Calculated properties

Cu3Au-type Mn3Sb | r2SCAN | real part of the relative permittivity at 633 nm: 3.8 | ε″(633 nm): 16
Ni-Pd-Cu compound Ni2Pd3Cu (P4/mmm) | r2SCAN | real part of the relative permittivity at 633 nm: -14 | ε″(633 nm): 19
AgNb2Se2S4 (C2/m) | r2SCAN+rVV10 | real part of the relative permittivity at 633 nm: 7.1 | ε″(633 nm): 10
Sc-Al compound Sc2Al (P63/mmc) | r2SCAN | real part of the relative permittivity at 633 nm: -2.0 | ε″(633 nm): 14